DFT results

r2SCAN predicts that rhombohedral AgZn4Al2 (R-3m) has a theoretical density of 6.30 g cm⁻³. r2SCAN predicts that tetragonal Au5GaSn (P4/mmm) (remark: elastically unstable) has a theoretical density of 14.6 g cm⁻³. r2SCAN predicts that BaBiO(AsO4) (C2/m) (remark: elastically unstable) has a theoretical density of 6.54 g cm⁻³. r2SCAN predicts that tetragonal Ca2La5Y (I4/mmm) has a theoretical density of 4.69 g cm⁻³. r²SCAN+rVV10 gives tetragonal plutonium ditelluride (PuTe2) (P4/nmm) a theoretical density of 9.29 g cm⁻³. r2SCAN gives monoclinic Ca3TaO6 (C2/m) a theoretical density of 4.83 g cm⁻³. r²SCAN+rVV10 predicts that tetragonal KAg2PSe4 (I-42m) has a theoretical density of 4.93 g cm⁻³. r2SCAN gives hexagonal Co13Pt3 (P-6m2) a theoretical density of 11.9 g cm⁻³. r²SCAN+rVV10 gives Bi2Se (P-3m1) (remark: elastically unstable) a theoretical density of 8.87 g cm⁻³. r2SCAN predicts that Ca2YIrO6 (P21/c) has a theoretical density of 5.94 g cm⁻³. r2SCAN predicts that monoclinic Ag2Hf(BO3)2 (C2/m) has a theoretical density of 6.58 g cm⁻³. r²SCAN+rVV10 gives BiInS2 (P2) a theoretical density of 6.44 g cm⁻³. r²SCAN+rVV10 predicts that BaAg2SiSe3S (Cm) has a theoretical density of 5.41 g cm⁻³. r2SCAN predicts that HfTiO4 (I41/a) (remark: elastically unstable) has a theoretical density of 7.57 g cm⁻³. In the lab, HfTiO4 (Pbcn) shows a density of 7.21 g/cm³. r²SCAN+U predicts that FeTiWO6 (P42nm) has a theoretical density of 6.46 g cm⁻³. r2SCAN gives orthorhombic Sc2ZrN (Immm) (remark: elastically unstable) a theoretical density of 4.41 g cm⁻³.